Ca$_{2}$ZrTiO$_{6}$ (space group P4/mmm) was studied in DFT-PBEsol, where its formation energy equals -3.18 eV per atom.
CaIrCoSi$_{2}$ (space group F222) (F222 order) was studied in DFT-PBEsol, where its formation energy equals -0.82 eV per atom.
RbPtF$_{6}$ (space group R$\bar{3}$m) was studied in DFT-PBEsol, where its formation energy equals -1.77 eV per atom.
Within r2SCAN+D4, Mg2HgZn2Se5 (space group I-4m2) (remark: doubtful: it includes the strain energy of another functional's geometry) is found to have a formation energy of -0.96 eV per atom.